At the r2SCAN on HSE06 geometries level, the C_O–La_Hf center in monoclinic HfO2 (charge 0, spin 1/2, on the O site with 4 Hf at a mean 2.20 Å, about C1 symmetry, nucleus: C with 1 O at 1.40 Å, 3 Hf at 2.13 to 2.49 Å and 1 La at 2.56 Å, part of the defect and with the most spin) shows a net unpaired spin inside the atomic Voronoi polyhedron of 0.589 electrons.